First-principles data

[DFT-r2SCAN] ScTi2Ga2 in P4/mbm (remark: With all its spins parallel, the crystal lies 39 meV per spin above this order in r2SCAN, which is far more than in the model. So its spins don't follow the model, and none of these values can be relied on): average spin moment ms per Ti site including the moments it induces = 2.74 Bohr magnetons
[DFT-r2SCAN] AlMnV6 in Pm-3, No. 200: average spin moment ms per V site including the moments it induces = 0.42 Bohr magnetons, average spin moment ms per Mn site including the moments it induces = 2.42 Bohr magnetons
[DFT-r2SCAN] Mn2O6Sc in P-31m, No. 162: average spin moment ms per Mn site including the moments it induces = 2.49 Bohr magnetons
[DFT-r2SCAN] F6LiOs in R-3, No. 148: average spin moment ms per Os site including the moments it induces = 3 Bohr magnetons